Simulation summary

At the BEEF-vdW on rescaled rev-vdW-DF2 geometries level, a single Br-for-Ni substitution 3.3 Å under the mixed Ni–Si termination of NiSi(010) (b < a < c setting) (remark: the same calculation in rev-vdW-DF2 missed its lab check on pure metals; metastable, as a structure with a displaced host atom lies lower) shows a substitution energy (Br taken from gaseous HBr minus ½ H2, Ni returned to ferromagnetic solid Ni) of 5.40 eV.
At the rev-vdW-DF2 level, Cu substituting for one W atom at a depth of 3.1 Å in W(100) (remark: this method missed its lab check on pure metals) shows a substitution energy (Cu taken from solid Cu, W returned to solid W) of 1.54 eV and a segregation energy (from the like site 4.6 Å deep, negative if this site is favored) of -0.10 eV.